Computed values

CdGeI4 (No. 12), at 6 GPa by r2SCAN+rVV10 => lattice constant a 14.55 angstrom, b lattice parameter 4.041 angstrom, unit-cell parameter c 6.911 angstrom, ρ 6.399 g/cm³, mean distance to the closest neighbouring atom 2.904 angstrom, distance from iodine to the closest atom in its first coordination shell 2.899 angstrom
Ti5Pt3 (No. 123) by PBEsol+DMFT => largest lasting magnetic moment of any d shell in the paramagnetic regime 0.290 μ_B, largest unscreened (instantaneous) d-shell local moment 1.637 μ_B, quasiparticle mass renormalization 1.182
CdAl4As2P2S (No. 6), (001) in-plane biaxial strain of +1.5% by HSE06 hybrid DFT => calculated Eg^dir 2.397 eV, total energy per atom referenced to zero strain 4.921 meV per atom, average of the two in-plane principal stresses (tension taken as positive) 2.378 GPa
Au3AgSn3 (No. 8) by DFT-LDA => calculated bandgap 0.00 eV
Al2S3 (No. 8) by BLYP+D3 => calculated Eg^dir 1.885 eV [measured: Al2S3 (P61): band gap = 4.1 eV]
MnRh2In (P4/mmm), +2% biaxial strain in the (001) plane by AM05 => total magnetic moment per atom 1.10 μ_B/atom
LiPtPd2 (No. 123) by PET-OMat-S (machine-learned potential) => VRH shear modulus G 47.38 GPa, VRH-averaged elastic modulus E 128.6 GPa, single-crystal elastic constant C11 177.1 GPa, single-crystal elastic constant C12 123.4 GPa, single-crystal elastic constant C13 139.0 GPa, single-crystal elastic constant C33 197.4 GPa
CrCoPt2 (No. 123) by HSE06 hybrid DFT => calculated bandgap 0.00 eV
Cs2PuCl6 (No. 164) by PBEsol+SOC => largest atomic spin magnetic moment 3.830 μ_B, largest orbital moment magnitude on any atom 3.130 μ_B
Nb2Si3C5 (No. 119), (001) in-plane biaxial strain of -3.6% by r2SCAN meta-GGA => volume 11.4 Å^3/atom
CsCr5Se8 (C2/m), at 1 GPa by PET-OMat-S (machine-learned potential) => volume 22.1 Å^3/atom
Au2PdIn (No. 139) by HSE06 hybrid DFT => wavenumber of the lowest-lying optical phonon at the Brillouin zone centre (negative if imaginary) 52.87 cm⁻¹
ZnCuSi2O6 (No. 146) by DFT (PBEsol) => total magnetic moment per atom 0.10 μ_B/atom
CaNiPH (P63mc) by r2SCAN meta-GGA => density of electronic states g(E) within roughly 0.2 eV on either side of the Fermi level 0.776 states/eV per atom
In2Pd6B (No. 225) by mBEEF => volume 14.9 Å^3/atom
UWN4 (No. 123), (001) in-plane biaxial strain of +1% by WC => density of electronic states g(E) within roughly 0.2 eV on either side of the Fermi level 0.411 states/eV per atom
LaRh2P (No. 65) by MACE-MPA-0 (machine-learned potential) => VRH shear modulus G 52.48 GPa, VRH-averaged elastic modulus E 140.2 GPa, Poisson's ratio νH in the Hill approximation 0.336, longitudinal wave velocity of the polycrystalline aggregate 5.024 km s⁻¹, polycrystalline transverse sound velocity 2.496 km s⁻¹, Debye characteristic temperature from elastic data 315.2 K
BaPbAu2As2 (No. 164), (11-20) in-plane biaxial strain of +1.6% by DFT-LDA => density of electronic states g(E) within roughly 0.2 eV on either side of the Fermi level 0.193 states/eV per atom
EuLiTeF (P4/nmm) by HSE06 hybrid DFT => total magnetic moment per atom 1.75 μ_B/atom
La2Mn3ZnGe4 (No. 115) by BEEF-vdW (remark: doubtful: it includes the strain energy of another functional's geometry) => formation enthalpy -0.44 eV atom⁻¹
Ni5Cu (No. 187), +1.5% biaxial strain in (0001), no Poisson relaxation by r2SCAN meta-GGA => density of electronic states g(E) within roughly 0.2 eV on either side of the Fermi level 1.185 states/eV per atom, spin polarization near the Fermi level -74.80 %, largest atomic spin magnetic moment 0.777 μ_B, orbital magnetic moment μL of the most magnetic species 0.054 μ_B, total energy per atom referenced to zero strain 6.740 meV per atom, average of the two in-plane principal stresses (tension taken as positive) 6.613 GPa
Cs2PbO2 (P-1) by DFT (PBEsol) => electron band mass 0.77 mₑ
C6H11F6N2P (P21/c), at 2 GPa by PET-OMat-S+D3(BJ) (machine-learned potential) => wavenumber of the lowest-lying optical phonon at the Brillouin zone centre (negative if imaginary) 43.94 cm⁻¹
Rb2PbBr4 (C2/m) by DFT (PBEsol) => volume 36.2 Å^3/atom